compound & space group & functional & LiVOsSn–LiVOsPb mixing energy (F-43m endmembers as reference) [meV atom⁻¹] \\
\hline
Li2Os2PbSnV2 & #115 & r2SCAN & -0.362 \\